DFT results

Q: What does GGA-PBEsol give for CGeSi₂ (R3m)?
A: The volume is 15 Å³ per atom.

Q: What does GGA-PBE give for the (11-20) surface of Zr2CN (R-3m) (4.9 Å film)?
A: The surface energy is 3.1 J/m².